DFT results

We ran r2SCAN+rVV10 on Tl2Cd3Cl8 [C2/m, no. 12] and found that its closest Cd–Cl contact distance is 2.60 Å and its closest Tl–Cl contact distance is 3.08 Å.

When Ca2BiInO6 [R-3, no. 148] is calculated with DFT-r2SCAN, the effective mass of holes in the a–b plane is 2.5 m0 and the hole eff. mass (c direction) is 2.8 m0.